Formula; Symmetry; System; Method; Difference between the largest and the smallest expansion along the cell's axes, from 300 K to 1600 K, in dynamics under a universal potential [10⁻⁶/K]
PdCrO2; R-3m; temperature: 1600; PET-OMat; 7.1